DFT results

r2SCAN meta-GGA predicts that the point defect O_i in monoclinic Ba2CoO4 (P21/c) has an O–host binding energy for a single guest atom of -0.70 eV, a ΔV_rel(O_i) of 15.2 Å³, a change in total magnetic moment of the cell on adding one O atom of 0.00 μ_B and a magnitude of the volume change on inserting one O atom of 15.25 Å³.
r2SCAN meta-GGA predicts that the point defect O_i in cubic Zr3Al (Pm-3m) has an O–host binding energy for a single guest atom of 4.99 eV and a ΔV_rel(O_i) of 6.3 Å³.
r2SCAN meta-GGA predicts that the point defect O_i in monoclinic yttrium carbodiimide (Y2(CN2)3) (C2/m) has an O–host binding energy for a single guest atom of -0.30 eV, a ΔV_rel(O_i) of 1.6 Å³ and a change in total magnetic moment of the cell on adding one O atom of 0.00 μ_B.
DFT (PBEsol) predicts that interstitial O in Ti4Ga2AlGe5 (I-4m2) has an O–host binding energy for a single guest atom of 2.28 eV, a ΔV_rel(O_i) of 10.1 Å³ and a change in total magnetic moment of the cell on adding one O atom of 0.00 μ_B.
r2SCAN meta-GGA predicts that the point defect O_i in hexagonal V4GaC3 (P63/mmc) has an O–host binding energy for a single guest atom of 1.82 eV, a ΔV_rel(O_i) of 4.6 Å³ and a change in total magnetic moment of the cell on adding one O atom of 0.00 μ_B.
r2SCAN meta-GGA predicts that the point defect O_i in hexagonal ZrTiAl (P63/mmc) has an O–host binding energy for a single guest atom of 4.41 eV, a ΔV_rel(O_i) of 3.0 Å³ and a change in total magnetic moment of the cell on adding one O atom of 0.00 μ_B.
r2SCAN meta-GGA gives interstitial O in CoMnO3 (R-3) an O–host binding energy for a single guest atom of -2.58 eV, a ΔV_rel(O_i) of 11.6 Å³, a change in total magnetic moment of the cell on adding one O atom of 0.00 μ_B and a magnitude of the volume change on inserting one O atom of 11.62 Å³.
r2SCAN meta-GGA gives the point defect O_i in o-triiron boride an O–host binding energy for a single guest atom of 0.36 eV, a ΔV_rel(O_i) of 9.2 Å³ and a change in total magnetic moment of the cell on adding one O atom of 1.3 μ_B.
r2SCAN meta-GGA gives the point defect O_i in orthorhombic Lu7Pd2Te2 (Imm2) an O–host binding energy for a single guest atom of 5.89 eV, a ΔV_rel(O_i) of 6.2 Å³ and a change in total magnetic moment of the cell on adding one O atom of 1.66 μ_B.
r2SCAN meta-GGA predicts that the point defect O_i in tetragonal Fe8Pt (I4/mmm) has an O–host binding energy for a single guest atom of 1.37 eV, a ΔV_rel(O_i) of 9.8 Å³ and a change in total magnetic moment of the cell on adding one O atom of 1.13 μ_B.
r2SCAN meta-GGA predicts that interstitial O in HfTi3N2 (Amm2) has an O–host binding energy for a single guest atom of 4.67 eV, a ΔV_rel(O_i) of 1.1 Å³ and a change in total magnetic moment of the cell on adding one O atom of 0.00 μ_B.
r2SCAN meta-GGA gives the point defect O_i in tetragonal ZrGeSb (P4/nmm) an O–host binding energy for a single guest atom of 1.76 eV, a ΔV_rel(O_i) of 12.6 Å³ and a change in total magnetic moment of the cell on adding one O atom of 0.00 μ_B.